1. CuPdNiLa [Pmma, No. 51]: r²SCAN+rVV10 formation enthalpy -0.44 eV per atom